Relaxed structures from a DFT study of interstitial O near the interface of SiO2 on the polar faces of GaN

They can include metastable forms and reference structures, such as a clean host or a free molecule. Learned potentials proposed many of the starting structures, and made any amorphous part.

A periodic cell (Ga79H6N75O74Si33, charge +1, net moment 1 μB), relaxed in r2SCAN:
267
Lattice="11.4786 0 0 -0.4415 11.4701 0 0.483 -0.349 25.1699" pbc="T T T"
N 2.279 8.862 0.446
N 8.442 7.22 0.499
N 4.574 11.122 0.609
N 9.357 4.199 0.706
N 3.203 5.748 0.725
N 0.096 6.494 0.72
N 5.39 8.021 0.691
N 6.227 4.899 0.752
N 10.688 9.577 0.831
N 7.7 10.359 0.833
N 1.866 0.473 0.856
N 10.291 1.203 0.911
N 7.171 1.939 0.901
N 0.987 3.485 0.856
N 4.085 2.738 0.969
Ga 4.052 9.357 1.224
Ga 3.698 0.896 1.349
Ga 7.993 5.454 1.267
Ga 1.856 7.075 1.27
Ga 10.23 7.749 1.251
Ga 7.178 8.557 1.323
Ga 1.004 10.103 1.327
Ga 6.741 0.122 1.383
Ga 8.952 2.447 1.435
Ga 2.739 4.013 1.446
Ga 11.098 4.755 1.365
Ga 4.975 6.219 1.384
Ga 0.541 1.719 1.5
Ga 5.856 3.203 1.529
Ga 9.428 10.901 1.489
N 10.222 7.791 3.246
N 4.066 9.33 3.23
N 6.725 0.134 3.346
N 3.657 0.909 3.333
N 11.118 4.74 3.326
N 8.027 5.516 3.262
N 4.958 6.272 3.328
N 1.872 7.06 3.256
N 7.16 8.55 3.282
N 0.997 10.084 3.289
N 0.558 1.695 3.422
N 8.92 2.455 3.389
N 5.841 3.212 3.445
N 2.743 3.997 3.379
N 9.386 10.859 3.416
Ga 0.093 6.541 3.906
Ga 8.479 7.279 3.941
Ga 5.388 8.063 3.939
Ga 2.324 8.827 3.938
Ga 10.714 9.556 3.945
Ga 1.891 0.394 3.961
Ga 10.259 1.186 4.013
Ga 7.16 1.914 4.011
Ga 4.059 2.696 4.011
Ga 0.975 3.491 3.998
Ga 9.343 4.258 3.961
Ga 6.287 5.016 3.996
Ga 3.189 5.789 3.963
Ga 7.605 10.327 3.974
Ga 4.518 11.093 3.964
N 1.875 0.4 5.912
N 7.135 1.929 5.948
N 0.975 3.481 5.93
N 9.331 4.265 5.913
N 3.196 5.785 5.916
N 0.095 6.542 5.882
N 8.473 7.298 5.908
N 5.395 8.061 5.921
N 2.323 8.835 5.904
N 10.716 9.577 5.9
N 7.595 10.335 5.933
N 4.514 11.103 5.932
N 10.251 1.183 5.957
N 4.05 2.715 5.965
N 6.269 5.025 5.951
Ga 0.562 1.685 6.548
Ga 8.901 2.469 6.53
Ga 11.112 4.746 6.517
Ga 1.868 7.052 6.53
Ga 10.237 7.812 6.539
Ga 9.375 10.842 6.534
Ga 6.72 0.145 6.583
Ga 3.627 0.913 6.566
Ga 5.83 3.234 6.575
Ga 2.725 4.016 6.573
Ga 8.021 5.535 6.606
Ga 4.944 6.288 6.611
Ga 7.156 8.561 6.594
Ga 4.081 9.328 6.589
Ga 0.991 10.101 6.561
N 6.728 0.152 8.544
N 3.628 0.927 8.517
N 0.572 1.672 8.493
N 8.877 2.465 8.453
N 5.823 3.249 8.527
N 2.698 4.038 8.52
N 11.105 4.713 8.45
N 1.872 7.055 8.473
N 10.232 7.827 8.493
N 1.001 10.117 8.526
N 9.386 10.836 8.477
N 8.004 5.543 8.575
N 4.933 6.285 8.596
N 7.165 8.563 8.57
N 4.092 9.33 8.569
Ga 10.234 1.195 9.002
Ga 0.088 6.509 9.007
Ga 4.031 2.748 9.093
Ga 9.339 4.225 9.117
Ga 2.296 8.82 9.147
Ga 1.885 0.42 9.219
Ga 7.138 1.959 9.161
Ga 0.949 3.454 9.161
Ga 3.153 5.793 9.246
Ga 8.503 7.309 9.245
Ga 5.422 8.047 9.249
Ga 10.726 9.596 9.167
Ga 7.64 10.357 9.183
Ga 4.514 11.145 9.161
Ga 6.244 5.003 9.273
N 10.192 1.225 10.876
N 0.075 6.468 10.875
N 3.971 2.803 10.979
N 9.317 4.2 11.032
N 7.099 1.967 11.116
N 0.892 3.402 11.131
N 2.307 8.82 11.107
N 7.704 10.384 11.132
N 4.502 11.16 11.15
N 1.917 0.443 11.232
N 3.101 5.825 11.238
N 8.541 7.316 11.25
N 10.781 9.61 11.151
N 6.206 4.991 11.289
N 5.438 8.074 11.272
Ga 11.075 4.745 11.616
Ga 4.062 9.36 11.551
Ga 9.503 10.959 11.643
Ga 6.762 0.173 11.748
Ga 0.415 1.58 11.679
Ga 8.895 2.438 11.697
Ga 1.69 7.084 11.716
Ga 10.399 7.779 11.696
Ga 3.712 1.072 11.768
Ga 5.702 3.143 11.771
Ga 2.645 3.984 11.829
Ga 8.04 5.477 11.791
Ga 7.244 8.639 11.925
Ga 1.053 10.11 11.943
Ga 4.879 6.289 11.991
O 0.372 7.84 13.044
O 11.058 0.359 13.131
O 4.874 2.026 13.224
H 2.599 3.835 13.345
O 11.095 5.246 13.359
O 6.72 -0.102 13.503
O 9.069 2.027 13.459
O 8.41 5.179 13.517
O 1.802 10.16 13.588
O 7.365 8.943 13.713
O 4.839 6.267 13.809
H 0.235 7.355 13.871
Si 9.942 0.924 14.247
Si 9.801 5.285 14.312
Si 7.157 10.388 14.43
O 3.051 7.974 14.595
O 8.638 11.076 14.658
Si 4.979 2.407 14.834
O 6.144 3.562 14.865
Si 2.511 9.5 14.868
O 3.818 10.426 15.024
Si 3.897 6.643 15.066
O 9.804 6.695 15.172
O 3.526 2.939 15.314
O 2.757 5.483 15.282
O 9.931 4.096 15.367
O 10.689 1.572 15.519
O 5.397 1.182 15.789
O 0.959 3.49 15.793
O 6.309 10.339 15.819
Si 2.486 4.018 15.935
O 7.491 5.788 15.953
Si 10.906 3.072 16.118
Si 4.872 11.052 16.062
Si 6.85 4.281 16.152
O 1.62 9.472 16.207
Si 8.686 6.863 16.343
O 4.733 6.857 16.479
O 8.385 8.458 16.564
O 7.867 3.223 16.827
O 10.63 9.855 16.861
O 5.627 4.513 17.196
O 2.719 4.134 17.502
Si 0.632 9.543 17.471
Si 9.145 9.591 17.469
O 4.301 10.749 17.539
O 10.375 3.114 17.662
O 8.254 10.931 17.706
Si 5.309 5.997 17.776
O 9.217 6.384 17.801
Si 8.807 3.127 18.155
O 0.641 8.127 18.284
O 1.11 10.74 18.475
O 6.678 6.468 18.565
Si 2.854 4.873 18.909
O 4.142 5.867 18.884
Si 8.089 0.221 19.032
O 8.517 1.768 18.956
Si 8.192 5.97 18.999
O 9.458 9.094 18.987
Si 4.952 -0.253 19.074
O 8.375 4.359 19.131
O 6.508 0.106 19.186
O 1.548 5.77 19.218
O 4.12 1.118 19.332
Si 1.048 7.258 19.6
O 3.056 3.65 19.925
Si 1.295 -0.152 19.979
O 4.077 9.982 20.053
O 1.711 1.403 20.168
Si 3.196 2.085 20.258
O 2.278 8.024 20.313
Si 9.544 10.034 20.319
O 10.785 11.066 20.335
O 8.626 6.656 20.393
O 8.242 10.976 20.364
O 11.269 7.044 20.619
Si 2.892 9.362 20.978
O 1.741 10.497 21.052
Si 9.816 7.324 21.267
O 9.636 8.923 21.472
O 3.916 2.173 21.701
O 5.391 0.055 22.329
O 3.248 8.961 22.521
Si 4.812 1.469 22.814
O 9.648 6.72 22.794
O 5.735 8.956 23.41
O 4.905 4.456 23.515
O 11.057 4.579 23.549
O 1.11 7.641 23.507
O 6.017 2.249 23.584
O 9.755 2.227 23.629
O 8.354 4.417 23.631
O 2.314 5.033 23.57
O 1.115 1.207 23.741
O 6.968 6.561 23.656
O 7.774 -0.241 23.808
O 4.275 6.896 23.795
O 8.333 8.641 23.791
Si 2.259 8.709 23.798
Ga 5.591 10.689 23.794
O 9.905 10.662 23.824
Ga 0.749 5.895 23.925
Si 8.528 7.054 23.915
O 1.579 10.195 23.888
O 3.704 0.974 23.956
Si 9.779 3.768 24.049
Ga 6.6 4.032 23.972
Ga 10.846 0.902 24.102
Si 3.761 5.379 24.098
Si 5.728 7.555 24.088
Si 8.438 10.171 24.227
Si 2.287 0.27 24.263
H 7.63 1.558 25.044
H 1.482 3.086 25.002
H 11.12 9.352 24.984
H 4.648 2.421 25.124

A periodic cell (Ga79H6N75O74Si33, charge -1, net moment 1 μB), relaxed in r2SCAN:
267
Lattice="11.4786 0 0 -0.4415 11.4701 0 0.483 -0.349 25.1699" pbc="T T T"
N 2.3 8.863 0.423
N 8.457 7.218 0.506
N 4.594 11.131 0.594
N 9.38 4.196 0.69
N 6.251 4.894 0.737
N 3.225 5.747 0.705
N 0.116 6.492 0.708
N 5.413 8.027 0.677
N 1.887 0.476 0.838
N 1.01 3.482 0.838
N 10.707 9.577 0.815
N 7.718 10.37 0.831
N 10.312 1.203 0.897
N 7.198 1.938 0.888
N 4.115 2.736 0.957
Ga 4.073 9.363 1.212
Ga 3.718 0.897 1.349
Ga 8.016 5.446 1.272
Ga 1.88 7.074 1.26
Ga 10.253 7.749 1.254
Ga 7.198 8.565 1.329
Ga 1.026 10.102 1.315
Ga 6.758 0.129 1.389
Ga 8.976 2.445 1.439
Ga 2.765 4.008 1.429
Ga 11.121 4.751 1.361
Ga 5 6.217 1.369
Ga 0.562 1.718 1.497
Ga 5.884 3.199 1.525
Ga 9.451 10.902 1.49
N 1.901 7.051 3.234
N 10.25 7.782 3.235
N 4.097 9.325 3.204
N 6.758 0.131 3.342
N 3.683 0.898 3.319
N 11.146 4.73 3.312
N 8.063 5.501 3.255
N 4.994 6.264 3.306
N 7.194 8.547 3.276
N 1.021 10.076 3.269
N 0.583 1.687 3.41
N 8.953 2.446 3.383
N 5.877 3.198 3.433
N 2.771 3.986 3.356
N 9.416 10.855 3.406
Ga 3.222 5.777 3.945
Ga 0.121 6.53 3.902
Ga 8.507 7.267 3.943
Ga 5.418 8.059 3.926
Ga 2.355 8.82 3.919
Ga 10.736 9.548 3.944
Ga 1.914 0.385 3.96
Ga 10.288 1.177 4.027
Ga 7.197 1.908 4.027
Ga 4.091 2.688 3.998
Ga 1.004 3.484 3.995
Ga 9.377 4.243 3.975
Ga 6.32 5.003 3.99
Ga 7.639 10.325 3.986
Ga 4.55 11.086 3.957
N 1.9 0.38 5.901
N 4.093 2.695 5.936
N 1.009 3.468 5.917
N 9.377 4.235 5.921
N 6.315 4.999 5.931
N 3.243 5.763 5.883
N 0.131 6.523 5.864
N 8.507 7.271 5.899
N 5.436 8.054 5.891
N 2.366 8.821 5.868
N 10.736 9.556 5.886
N 7.644 10.327 5.937
N 4.558 11.088 5.908
N 10.29 1.163 5.961
N 7.188 1.914 5.96
Ga 3.665 0.892 6.541
Ga 11.156 4.731 6.536
Ga 1.915 7.034 6.495
Ga 10.273 7.788 6.539
Ga 1.018 10.064 6.541
Ga 6.757 0.127 6.595
Ga 0.596 1.675 6.56
Ga 8.957 2.44 6.578
Ga 5.867 3.212 6.578
Ga 2.768 3.991 6.554
Ga 8.064 5.503 6.61
Ga 4.997 6.275 6.577
Ga 7.197 8.549 6.585
Ga 4.122 9.316 6.577
Ga 9.423 10.831 6.576
N 1.94 7.027 8.414
N 6.762 0.131 8.545
N 3.658 0.896 8.466
N 0.619 1.674 8.492
N 8.957 2.426 8.508
N 5.86 3.214 8.52
N 2.753 4.005 8.483
N 11.152 4.71 8.469
N 5.014 6.274 8.534
N 10.263 7.782 8.483
N 7.212 8.555 8.545
N 4.141 9.32 8.543
N 1.014 10.041 8.479
N 9.447 10.826 8.525
N 8.05 5.492 8.571
Ga 0.17 6.514 9.001
Ga 1.908 0.351 9.137
Ga 10.329 1.172 9.122
Ga 4.056 2.701 9.093
Ga 2.345 8.781 9.12
Ga 7.187 1.935 9.167
Ga 1.01 3.462 9.176
Ga 9.394 4.203 9.161
Ga 3.236 5.768 9.17
Ga 8.518 7.274 9.216
Ga 5.471 8.033 9.223
Ga 10.755 9.53 9.203
Ga 7.682 10.344 9.201
Ga 4.53 11.147 9.173
Ga 6.276 4.974 9.258
N 0.236 6.515 10.865
N 1.908 0.276 11.039
N 10.373 1.19 11.025
N 3.992 2.723 10.973
N 7.172 1.944 11.105
N 9.384 4.184 11.102
N 3.267 5.796 11.088
N 2.388 8.768 11.055
N 7.74 10.38 11.138
N 0.968 3.473 11.162
N 8.511 7.258 11.197
N 5.499 8.067 11.241
N 10.784 9.451 11.21
N 4.49 11.183 11.155
N 6.232 4.945 11.264
Ga 4.123 9.359 11.484
Ga 11.146 4.829 11.603
Ga 6.768 0.162 11.736
Ga 0.681 1.602 11.748
Ga 8.983 2.375 11.727
Ga 5.73 3.089 11.733
Ga 10.359 7.587 11.66
Ga 9.555 10.881 11.739
Ga 2.768 4.025 11.829
Ga 8.034 5.427 11.785
Ga 1.913 6.998 11.773
Ga 1.092 10.013 11.831
Ga 3.565 1.059 11.857
Ga 7.282 8.633 11.914
Ga 4.938 6.275 11.962
O 2.087 1.544 13.137
O 10.664 6.015 13.073
O 5.006 2.09 13.229
H 1.713 6.935 13.284
O 10.725 -0.044 13.364
O 8.913 1.909 13.483
O 6.142 11.25 13.467
O 8.2 5.3 13.583
O 1.493 9.715 13.582
O 7.425 8.946 13.72
O 4.808 6.411 13.796
H 2.201 2.029 13.966
Si 9.732 0.807 14.338
Si 9.631 5.557 14.251
Si 6.994 10.329 14.466
Si 5 2.451 14.809
O 6.068 3.676 14.937
Si 2.344 9.506 14.911
O 10.148 4.22 14.982
O 3.179 8.114 14.96
O 3.446 10.708 14.985
O 8.295 11.17 15.007
Si 3.928 6.69 15.118
O 3.501 2.947 15.246
O 2.792 5.505 15.279
O 9.647 6.802 15.297
O 10.593 1.625 15.464
O 0.994 3.465 15.686
O 5.961 10.161 15.726
O 5.401 1.214 15.769
Si 10.895 3.147 15.927
Si 2.494 4.044 15.9
Si 4.662 11.094 15.986
O 7.381 5.842 16.074
Si 6.799 4.316 16.22
O 1.443 9.561 16.247
Si 8.537 6.944 16.447
O 4.77 6.741 16.553
O 7.925 3.282 16.732
O 8.171 8.516 16.651
O 10.445 9.925 16.887
O 5.659 4.427 17.375
O 10.373 3.298 17.48
O 2.678 4.131 17.483
Si 0.453 9.62 17.489
Si 8.963 9.664 17.494
O 4.177 10.833 17.51
O 8.023 10.959 17.727
Si 5.277 5.926 17.883
O 9.132 6.49 17.886
Si 8.844 3.185 18.069
O 0.487 8.201 18.301
O 0.912 10.817 18.509
O 6.61 6.436 18.712
O 8.569 1.813 18.868
Si 2.742 4.876 18.899
Si 4.838 -0.152 19.032
Si 7.968 0.322 19.035
O 4.069 5.814 18.951
O 9.311 9.183 19.014
O 8.393 4.367 19.099
O 1.447 5.82 19.135
Si 8.149 5.975 19.071
O 6.376 0.311 19.188
O 3.948 1.184 19.279
Si 0.978 7.31 19.564
O 2.838 3.664 19.946
Si 1.168 -0.141 20.044
O 3.993 10.071 20.015
O 2.266 8.038 20.216
O 1.616 1.394 20.306
Si 3.087 2.113 20.294
Si 9.4 10.098 20.355
O 8.11 11.068 20.375
O 10.658 11.109 20.433
O 8.604 6.62 20.474
O 11.237 7.122 20.639
Si 2.842 9.373 20.93
O 1.627 10.436 21.042
Si 9.783 7.364 21.3
O 9.503 8.952 21.477
O 3.942 2.213 21.662
O 5.337 0.048 22.326
O 3.233 8.928 22.45
Si 4.823 1.49 22.793
O 9.677 6.761 22.828
O 5.728 8.97 23.396
O 4.925 4.48 23.492
O 11.068 4.591 23.528
O 2.332 5.057 23.546
O 1.117 7.656 23.5
O 6.047 2.248 23.551
O 9.781 2.235 23.602
O 8.367 4.418 23.617
O 6.98 6.572 23.643
O 1.118 1.194 23.716
O 7.788 -0.241 23.783
O 4.283 6.919 23.789
O 8.322 8.644 23.817
Si 2.288 8.707 23.772
Ga 5.598 10.712 23.772
O 9.911 10.661 23.81
O 3.693 1.053 23.94
Ga 0.762 5.904 23.922
Si 8.535 7.059 23.938
O 1.649 10.211 23.858
Si 9.794 3.773 24.038
Ga 6.608 4.012 23.962
Ga 10.854 0.9 24.099
Si 3.781 5.392 24.081
Si 5.741 7.569 24.078
Si 8.444 10.178 24.233
Si 2.311 0.289 24.251
H 7.654 1.555 25.032
H 1.5 3.08 24.985
H 11.134 9.346 24.968
H 4.68 2.41 25.112

A periodic cell (Ga79H6N75O74Si33, charge -1, net moment 1 μB), relaxed in r2SCAN:
267
Lattice="11.4786 0 0 -0.4415 11.4701 0 0.483 -0.349 25.1699" pbc="T T T"
N 2.306 8.855 0.414
N 8.461 7.211 0.504
N 4.599 11.119 0.586
N 9.383 4.188 0.681
N 6.257 4.886 0.727
N 3.23 5.739 0.696
N 0.119 6.486 0.697
N 5.418 8.019 0.67
N 1.891 0.466 0.826
N 1.014 3.473 0.828
N 10.711 9.568 0.809
N 7.722 10.362 0.83
N 10.316 1.193 0.889
N 7.202 1.927 0.879
N 4.12 2.726 0.948
Ga 1.883 7.067 1.249
Ga 4.077 9.352 1.208
Ga 3.722 0.885 1.337
Ga 11.125 4.743 1.349
Ga 8.02 5.438 1.266
Ga 10.257 7.741 1.251
Ga 7.202 8.556 1.328
Ga 1.03 10.092 1.308
Ga 6.761 0.119 1.386
Ga 8.979 2.436 1.429
Ga 2.77 3.999 1.417
Ga 5.007 6.208 1.359
Ga 0.566 1.708 1.487
Ga 5.891 3.19 1.513
Ga 9.456 10.893 1.486
N 8.064 5.493 3.249
N 1.901 7.045 3.222
N 10.251 7.773 3.231
N 4.097 9.313 3.202
N 6.759 0.119 3.339
N 3.685 0.88 3.305
N 2.777 3.975 3.344
N 11.148 4.721 3.3
N 5 6.255 3.295
N 7.196 8.537 3.275
N 1.022 10.063 3.263
N 0.586 1.674 3.399
N 8.955 2.434 3.373
N 5.884 3.188 3.421
N 9.419 10.843 3.402
Ga 3.225 5.774 3.924
Ga 0.123 6.521 3.894
Ga 8.511 7.256 3.942
Ga 5.42 8.047 3.923
Ga 2.354 8.809 3.92
Ga 10.739 9.536 3.945
Ga 1.916 0.371 3.95
Ga 10.289 1.166 4.018
Ga 7.201 1.896 4.02
Ga 4.098 2.668 3.976
Ga 1.006 3.473 3.976
Ga 9.378 4.232 3.963
Ga 6.322 4.991 3.983
Ga 7.642 10.315 3.983
Ga 4.55 11.073 3.954
N 1.899 0.362 5.891
N 4.104 2.663 5.909
N 1.014 3.458 5.896
N 9.375 4.224 5.906
N 6.313 4.986 5.928
N 3.245 5.766 5.858
N 0.131 6.513 5.855
N 8.509 7.259 5.901
N 5.437 8.041 5.89
N 2.36 8.808 5.873
N 10.736 9.542 5.89
N 7.644 10.315 5.934
N 4.554 11.072 5.907
N 10.287 1.151 5.95
N 7.19 1.9 5.954
Ga 3.656 0.872 6.543
Ga 0.596 1.663 6.539
Ga 2.792 3.98 6.489
Ga 11.155 4.72 6.515
Ga 1.908 7.017 6.497
Ga 10.276 7.772 6.549
Ga 6.754 0.113 6.589
Ga 8.958 2.433 6.572
Ga 5.866 3.195 6.567
Ga 8.066 5.488 6.607
Ga 4.995 6.262 6.571
Ga 7.198 8.537 6.583
Ga 4.118 9.3 6.575
Ga 1.013 10.056 6.551
Ga 9.423 10.819 6.576
N 2.827 3.998 8.395
N 11.15 4.692 8.444
N 1.927 7.002 8.424
N 6.751 0.114 8.542
N 3.634 0.866 8.476
N 0.614 1.669 8.464
N 8.953 2.426 8.498
N 5.859 3.194 8.513
N 5.011 6.264 8.534
N 10.267 7.759 8.5
N 7.207 8.544 8.544
N 4.129 9.298 8.544
N 1.004 10.034 8.495
N 9.445 10.814 8.525
N 8.05 5.476 8.567
Ga 0.16 6.47 9.036
Ga 10.33 1.177 9.115
Ga 4.063 2.666 9.066
Ga 1.061 3.464 9.105
Ga 3.236 5.747 9.146
Ga 2.33 8.763 9.118
Ga 1.863 0.358 9.181
Ga 7.189 1.92 9.153
Ga 9.408 4.196 9.174
Ga 6.276 4.956 9.245
Ga 8.511 7.258 9.217
Ga 5.466 8.019 9.219
Ga 10.745 9.513 9.212
Ga 7.679 10.335 9.196
Ga 4.518 11.123 9.17
N 0.204 6.435 10.904
N 10.338 1.197 10.995
N 3.931 2.676 10.972
N 1.816 0.269 11.082
N 7.135 1.938 11.085
N 9.373 4.187 11.117
N 3.206 5.681 11.1
N 2.367 8.716 11.056
N 7.724 10.365 11.142
N 8.481 7.242 11.19
N 5.464 8.025 11.239
N 10.758 9.428 11.241
N 4.466 11.148 11.161
N 6.209 4.926 11.25
Ga 2.497 3.888 11.402
Ga 4.097 9.32 11.485
Ga 6.749 0.159 11.722
Ga 8.959 2.372 11.694
Ga 5.696 3.088 11.721
Ga 10.33 7.551 11.685
Ga 9.554 10.905 11.689
Ga 3.515 0.982 11.85
Ga 11.112 4.78 11.785
Ga 8.011 5.417 11.795
Ga 1.878 6.944 11.781
Ga 1.083 9.976 11.84
Ga 7.258 8.611 11.906
Ga 4.9 6.221 11.953
Ga 0.593 1.477 12.101
N 0.86 3.413 12.187
O 10.582 6.125 13.114
O 5.06 2.194 13.245
O 10.897 0.213 13.294
O 2.304 1.255 13.29
H 1.729 6.881 13.297
O 6.627 -0.15 13.471
O 8.912 1.965 13.471
O 8.154 5.339 13.604
O 1.504 9.678 13.589
O 7.378 8.948 13.709
O 4.779 6.365 13.784
H 2.521 1.824 14.041
Si 9.779 0.904 14.312
Si 9.57 5.634 14.293
Si 7.039 10.365 14.434
Si 5.01 2.512 14.821
Si 2.376 9.504 14.911
O 8.435 11.133 14.863
O 6.046 3.748 15.011
O 10.127 4.313 15.031
O 3.191 8.102 14.961
O 3.513 10.672 14.968
Si 3.919 6.672 15.116
O 3.484 2.98 15.219
O 2.76 5.512 15.264
O 9.597 6.881 15.331
O 10.552 1.705 15.498
O 6.054 10.259 15.736
O 5.383 1.254 15.763
O 0.972 3.505 15.759
Si 2.479 4.06 15.911
Si 10.87 3.227 15.964
Si 4.701 11.123 15.973
O 7.374 5.877 16.133
Si 6.796 4.352 16.291
O 1.484 9.593 16.255
Si 8.511 7 16.501
O 4.761 6.716 16.552
O 8.149 8.573 16.702
O 7.922 3.306 16.772
O 10.469 9.924 16.87
O 10.359 3.363 17.523
O 2.733 4.163 17.484
O 5.683 4.451 17.471
Si 0.475 9.626 17.484
Si 8.994 9.708 17.509
O 4.211 10.846 17.493
O 8.096 11.037 17.725
Si 5.271 5.959 17.918
O 9.123 6.545 17.931
Si 8.836 3.233 18.114
O 0.503 8.199 18.28
O 0.911 10.817 18.519
O 6.596 6.504 18.742
O 8.57 1.864 18.921
Si 2.755 4.896 18.908
Si 4.864 -0.147 19.02
Si 7.997 0.358 19.047
O 4.059 5.865 18.981
O 9.353 9.234 19.027
O 8.368 4.419 19.131
O 1.445 5.822 19.142
Si 8.131 6.028 19.107
O 6.404 0.309 19.178
O 3.976 1.192 19.268
Si 0.98 7.319 19.557
O 2.867 3.677 19.945
Si 1.188 -0.122 20.05
O 4.01 10.074 19.997
O 2.263 8.056 20.207
O 1.642 1.414 20.29
Si 3.115 2.123 20.283
Si 9.427 10.135 20.377
O 8.132 11.097 20.385
O 8.588 6.669 20.509
O 10.683 11.146 20.467
O 11.234 7.141 20.628
Si 2.858 9.383 20.921
O 1.658 10.462 21.044
Si 9.793 7.393 21.314
O 9.527 8.983 21.492
O 3.966 2.215 21.653
O 5.347 0.041 22.319
O 3.246 8.927 22.439
Si 4.835 1.484 22.788
O 9.7 6.774 22.837
O 5.735 8.961 23.386
O 6.056 2.24 23.55
O 4.932 4.474 23.483
O 11.074 4.583 23.518
O 2.338 5.049 23.537
O 1.131 7.646 23.483
O 9.786 2.227 23.594
O 8.375 4.415 23.604
O 6.989 6.565 23.637
O 1.122 1.184 23.705
O 7.793 -0.248 23.779
O 4.29 6.911 23.78
O 8.32 8.638 23.815
Si 2.298 8.7 23.759
O 1.654 10.201 23.847
Ga 5.604 10.702 23.767
O 9.914 10.652 23.808
O 3.697 1.046 23.927
Ga 0.767 5.898 23.912
Si 8.542 7.055 23.938
Si 9.8 3.766 24.028
Ga 6.616 4.007 23.952
Ga 10.859 0.892 24.092
Si 3.788 5.384 24.072
Si 5.748 7.562 24.071
Si 2.315 0.279 24.239
Si 8.448 10.171 24.232
H 7.657 1.541 25.023
H 1.504 3.07 24.974
H 11.138 9.337 24.962
H 4.687 2.399 25.103
